We ran PW6B95-D3(BJ)//ωB97X-D3(BJ) on the gas-phase proton-transfer reaction WO2Cl2 + HCOOH → WO2(HCOO)Cl + HCl (remark: the same calculation in ωB97M-V missed its lab check on activation energies; a lower saddle may exist) and found that its ΔH‡(298 K) relative to separated reactants on the singlet surface is 29.9 kJ mol⁻¹. When an O atom (bonded to 2 Ga and 1 Zn; 3.11 Å from the defect) at interstitial H (charge -1; as a hydroxyl; nearest metals Ga at 2.4 Å, Zn at 2.5 Å, Ga at 2.5 Å, Zn at 2.7 Å and Zn at 2.8 Å) in a-InGaZnO4 (cooling rate 3 K/ps) is calculated with HSE06 on r2SCAN geometries (remark: such values missed their lab check; a learned potential made the glass; it may ionize in a larger cell; metals trap two of the electrons, and in HSE06 such forms are almost never as stable as charge +1; includes a lasting rearrangement of the glass), the C_Q (e²qQ/h) of ¹⁷O is 5.04 MHz.